## Zn5HfMg4 [P4/mmm]
r2SCAN results
first-neighbor distance r(Mg–Zn): 2.80 angstrom
first-neighbor distance r(Hf–Zn): 2.86 angstrom

## Ag3Ca2Ba [P4/mmm]
r2SCAN results
ρλ product along the least favorable axis: 15.3 ×10⁻¹⁶ Ω m²

## Ga2Co4Y3 [C2/m]
r2SCAN results
remark: metallic, and in good metals electrons carry most of the heat
B/G: 2.80
longitudinal speed of sound: 4.58 km s⁻¹
transverse sound velocity: 2.25 km s⁻¹
average speed of sound: 2.53 km s⁻¹
T_Debye: 286 K
amorphous limit of the lattice thermal conductivity: 0.73 W m-1 K-1

## Cr2MoO8 [Cm]
r2SCAN+U+rVV10 results
first-neighbor distance r(Cr–O): 1.55 angstrom
first-neighbor distance r(Mo–O): 1.69 angstrom